Calculated properties

- the gas-phase dissociation ZnHMe → ZnMe + H: ωB97M-V//ωB97X-D3(BJ) (remark: not checked against measurements) 0 K bond dissociation energy 3.41 eV
- gas-phase dissociation NbO(OMe)3 → Nb(OMe)3 + O: PBE0-D3(BJ)//ωB97X-D3(BJ) (remark: not checked against measurements) 0 K bond dissociation energy 7.64 eV
- O-adsorbed Ru(10-10) (θ = 1.1 O/nm², initially adsorbate-free surface), 0.92 nm² surface cell: r²SCAN+rVV10 (remark: its electronic state is in doubt; r2SCAN+rVV10's magnetism here may be an artefact; this method missed its lab check on level shifts) work function 4.99 eV, shift in work function (ΔΦ) caused by the surface modification 0.13 eV
- Σ3 (110)/(114) [1-10] asymmetric tilt grain boundary in gold, fcc phase: r²SCAN + Landauer transport (remark: this method missed its lab check) specific resistance (resistance × area) 0.144 fΩ m², average electron reflection coefficient, incident from the (110) grain 12.6 %, average electron reflection coefficient, incident from the (114) grain 10.1 %, ballistic Landauer conductance per unit area 0.7899 ×10¹⁵ S/m²